[r2SCAN+D3(BJ)] Cu₆InSn (No. 187), (112̄0) surface, 13.6 Å thick layer: electronic DOS in a window of about ±0.2 eV centered on the Fermi energy = 0.334 states/eV per atom
[DFT-r2SCAN] Sc3Pd2Al3Si (P-62m), (10-10) surface, 18.4 Å film: electronic DOS in a window of about ±0.2 eV centered on the Fermi energy = 0.441 states/eV per atom
[HSEsol] Mg₂Ir₃Sb, slab model of the (101̄0) surface, slab thickness of about 8 Å, indexed in the ordered cell, Mg atoms nearest the surface replaced with In: electronic DOS in a window of about ±0.2 eV centered on the Fermi energy = 0.242 states/eV per atom
[DFT-r2SCAN] Y₅Ir₄In (No. 123) (remark: doubtful): electronic DOS in a window of about ±0.2 eV centered on the Fermi energy = 0.414 states/eV per atom
[DFT-PBEsol] SrRh2Bi2 (P21/m), (010) surface, 9.5 Å film: electronic DOS in a window of about ±0.2 eV centered on the Fermi energy = 0.740 states/eV per atom
[HISS] Y₅SiSe₅ (No. 12), (0 1 0) surface, 8.5 Å thick layer: electronic DOS in a window of about ±0.2 eV centered on the Fermi energy = 0.301 states/eV per atom
[AM05] LaNiO3 (R-3c), (11-20) surface, 10.8 Å film: electronic DOS in a window of about ±0.2 eV centered on the Fermi energy = 0.613 states/eV per atom
[DFT-r2SCAN] YNi₂CuGa₄ (No. 166), (101̄0) surface, 4.7 Å thick layer: electronic DOS in a window of about ±0.2 eV centered on the Fermi energy = 0.359 states/eV per atom
[DFT-r2SCAN] ordered Ba₀.₅Ca₀.₅Ni₂Ge (No. 187), (112̄0) surface, 10.2 Å thick layer (remark: doubtful): electronic DOS in a window of about ±0.2 eV centered on the Fermi energy = 0.653 states/eV per atom
[DFT-PBEsol] Y₂PdGe₂ (No. 127): electronic DOS in a window of about ±0.2 eV centered on the Fermi energy = 0.605 states/eV per atom, G_VRH = 48.24 GPa, VRH Young's modulus = 124.9 GPa, elastic stiffness coefficient c11 = 126.7 GPa, elastic stiffness coefficient c12 = 83.76 GPa, elastic stiffness coefficient c13 = 83.05 GPa
[BEEF-vdW] ScHfZn₂, slab model of the (110) surface, thickness ~9 Å, Zr replacing the outermost Hf atoms: electronic DOS in a window of about ±0.2 eV centered on the Fermi energy = 0.943 states/eV per atom
[DFT-PBEsol] ordered RhZn₂Ge₀.₅Si₀.₅ (No. 187), (112̄0) surface, 10.2 Å thick layer (remark: doubtful: the cells may differ in a second way, such as a distortion that only some of them made, so their differences needn't come from the stated change): electronic DOS in a window of about ±0.2 eV centered on the Fermi energy = 0.350 states/eV per atom
[DFT-PBEsol] Zr₄GaSnC₂ (No. 187), (112̄0) surface, 8.3 Å thick layer: electronic DOS in a window of about ±0.2 eV centered on the Fermi energy = 0.587 states/eV per atom
[DFT-r2SCAN] Mg₂Co₃Ga (No. 194), (101̄0) surface, 4.2 Å thick layer: electronic DOS in a window of about ±0.2 eV centered on the Fermi energy = 0.694 states/eV per atom, near-EF spin polarization = -31.96 %, maximum local spin moment = 1.787 μB
[DFT-HSE06] BaCaZn (No. 123), (1 1 0) surface, 10.9 Å thick layer: electronic DOS in a window of about ±0.2 eV centered on the Fermi energy = 0.883 states/eV per atom
[HSE12s+SOC] ordered IrIn₀.₅Ga₀.₅ (No. 123), (1 1 0) surface, 12.6 Å thick layer: electronic DOS in a window of about ±0.2 eV centered on the Fermi energy = 0.424 states/eV per atom
[DFT-PBEsol] Y3PtZn2 (P-3m1), (10-10) surface, 8.5 Å film: electronic DOS in a window of about ±0.2 eV centered on the Fermi energy = 0.783 states/eV per atom
[DFT-HSE06] Hf₂MoPtSi₂ (No. 31), (1 0 0) surface, 11.1 Å thick layer: electronic DOS in a window of about ±0.2 eV centered on the Fermi energy = 0.369 states/eV per atom
[DFT (LDA)] PrSn₃, slab model of the (111) surface, thickness ~8 Å, Pb replacing the outermost Sn atoms (remark: doubtful): electronic DOS in a window of about ±0.2 eV centered on the Fermi energy = 3.266 states/eV per atom
[DFT-PBEsol] Sr₆PtBi₂ (No. 189): electronic DOS in a window of about ±0.2 eV centered on the Fermi energy = 0.750 states/eV per atom, G_VRH = 15.59 GPa, VRH Young's modulus = 40.12 GPa, elastic stiffness coefficient c11 = 50.33 GPa, elastic stiffness coefficient c12 = 21.91 GPa, elastic stiffness coefficient c13 = 21.35 GPa
[GAM] RuIr (No. 187), (112̄0) surface, 6.8 Å thick layer: electronic DOS in a window of about ±0.2 eV centered on the Fermi energy = 1.564 states/eV per atom
[r2SCAN+D3(BJ)] HfZrTaS₆ (No. 8), 2D form, 2 ML: electronic DOS in a window of about ±0.2 eV centered on the Fermi energy = 0.322 states/eV per atom
[r2SCAN+rVV10] FeCo₃Ge (No. 63), (0 0 1) surface, 7.9 Å thick layer: electronic DOS in a window of about ±0.2 eV centered on the Fermi energy = 0.569 states/eV per atom, near-EF spin polarization = -32.23 %, maximum local spin moment = 3.206 μB
[r2SCAN+D3(BJ)-ATM] Rh₅Zn (No. 123), (1 0 1) surface, 7.8 Å thick layer: electronic DOS in a window of about ±0.2 eV centered on the Fermi energy = 1.326 states/eV per atom